Computed values

Task: estimate the LDA result for zinc blende ZnO with Co on 8.33% of the cation sites (stress-free, one quasi-random Zn44Co4O48 cell) (remark: not checked against measurements; a structure has almost no gap, so the k-mesh may be too coarse; an electronic state is unsure).
Answer: energy relative to the wurtzite phase 7.9 meV per formula unit